Simulation summary

clean Cu(111) vs. amorphous SiO2 with 4.1 OH/nm², initial uptake of HfCl4 after the inhibitor tris(dimethylamino)(methyl)silane (100 Pa; a full layer wherever it stays), precursor at 10 Pa; transition-state theory on r2SCAN+rVV10 (no better than guessing on published processes) (remark: this method missed its lab check on sticking probabilities; first steps on ideal surfaces, not a film's selectivity; one patch of a glass that a learned potential made; the limits are for a further step that takes 1 s or no time; the slab has a lower form; this approach missed its lab check on selectivity; uptake on SiO2 may be too high); lower estimate of log10 of the relative uptake rate, Cu(111) vs. SiO2, at T = 150 °C 0.9; lower estimate of log10 of the relative uptake rate, Cu(111) vs. SiO2, at T = 250 °C -1.7; lower estimate of log10 of the relative uptake rate, Cu(111) vs. SiO2, at T = 350 °C -3.4; upper bound of log_10(r_Cu(111)/r_SiO2), r = uptake rate, at 150 °C 3.9; upper bound of log_10(r_Cu(111)/r_SiO2), r = uptake rate, at 250 °C 3.8; upper bound of log_10(r_Cu(111)/r_SiO2), r = uptake rate, at 350 °C 3.7